| Formula | Symmetry | System | Method | a [Å] | c-axis lattice parameter [Å] | D_calc [g/cm³] | Average nearest-neighbor distance ⟨dNN⟩ [Å] | Mean distance d_avg of the 10 nearest atoms from the Ta site [Å] |
|---|---|---|---|---|---|---|---|---|
| TaSi3C2Ge2 | P3m1 | under 4 GPa | DFT (PBE) | 3.074 | 13.82 | 6.381 | 2.114 | 2.912 |